Calculated properties

CaMgMo2O8 (P2, No. 3) was studied in HSE06 (remark: doubtful: it includes the strain energy of another functional's geometry), where its enthalpy of mixing ΔH_mix from the P2/c end members MgMoO4 and CaMoO4 equals 37.80 meV per atom. Within HSE06, Ca3MgMo4O16 (C2, No. 5) (remark: doubtful: it includes the strain energy of another functional's geometry) is found to have an enthalpy of mixing ΔH_mix from the P2/c end members MgMoO4 and CaMoO4 of 35.82 meV per atom.